Crystal, Symmetry, Method, Result
Ba3NaSbO6, R-3c, r2SCAN+rVV10, magnetic moment 0.00 μB/atom
TiLaN2, P4/nmm, r²SCAN, formation energy -1.68 eV/atom